Simulation summary

Q: What does HISS give for an O vacancy with added NH near the interface of amorphous SiO2 on amorphous InGaZnO4 (model 2) (1.3 Å into the amorphous InGaZnO4 from interface 2) (remark: one site in one model; the passivant doesn't stay bonded at the defect; includes a wider rearrangement of the stack; an unsure charge correction; the same calculation in HSE06 missed its lab check)?
A: The Et − Ev (+4/+3), a-InGaZnO₄ is 1.67 eV.

Task: estimate the DFT (r2SCAN) result for an O vacancy with 2 N in place of 2 O beside it near the interface of amorphous Al₂O₃ on amorphous InGaZnO₄ (depth in a-InGaZnO₄ = 2.4 Å, relative to interface 1) (remark: one site in one model; a metastable level in HSE06; the glass itself may hold the carrier; a nearby site is lower; a lower state of another sort isn't counted; the defect moves or rebonds away from this site; includes a wider rearrangement of the stack; the same calculation in HSE06 missed its lab check).
Answer: Et − Ev (+3/+2), a-InGaZnO₄ 1.48 eV and Et − Ev (+1/0), a-InGaZnO₄ 0.27 eV